Computed values

r2SCAN shifted to the HSE06 gap predicts that Pm5Re2O12 in C2/m has a n(589 nm) at 35° from the b axis of 2.14, a principal refractive index at 589 nm (axis inclined 20° to c) of 2.17 and an index of refraction at 589 nm along a principal axis tilted 33° from a of 2.31.
r2SCAN+rVV10 gives Cs₃Au₃As₂ in #166 a formation energy of -0.59 eV/atom.